DFT results

## orthorhombic La-Au-Sn compound La5AuSn2 (space group Pbam, #55), Ge at the Sn position, 1 in 8
r2SCAN meta-GGA results
density of states within about 0.4 eV of the Fermi level: 0.883 states/eV per atom

## monoclinic Br2I4NbRb2 (space group C2/m, #12)
r2SCAN+SOC results
density of states within about 0.4 eV of the Fermi level: 0.705 states/eV per atom